Simulation summary

With r²SCAN shifted to the HSE06 gap, we obtain for RbHg(OCN)3 (Pnma) a RI (long-wavelength limit) of 1.66, an optical dielectric constant of 2.77, a n at 589 nm of 1.69, a zero-frequency electronic birefringence Δn(0) of 0.303, a Δn at 589 nm of 0.324 and a ν_d of 37.
Calculations on C13H18BF4NO2 (P21) with r²SCAN+rVV10 shifted to the HSE06 gap yield a RI (long-wavelength limit) of 1.61, an optical dielectric constant of 2.58, a n at 589 nm of 1.63, a zero-frequency electronic birefringence Δn(0) of 0.099, a Δn at 589 nm of 0.112 and a ν_d of 37.
With r²SCAN+rVV10 shifted to the HSE06 gap, we obtain for HgSmCsTe3 (Cmcm, #63) a RI (long-wavelength limit) of 2.69, an optical dielectric constant of 7.26, a n at 589 nm of 3.17, a zero-frequency electronic birefringence Δn(0) of 0.245, a Δn at 589 nm of 0.386 and an E_onset (direct absorption, α = 1/μm) of 1.88 eV.
With r²SCAN shifted to the HSE06 gap, we obtain for NpScO4 (Cmmm, #65) a RI (long-wavelength limit) of 2.16, an optical dielectric constant of 4.66, a n at 589 nm of 2.25, a zero-frequency electronic birefringence Δn(0) of 0.327, a Δn at 589 nm of 0.443 and a ν_d of 15.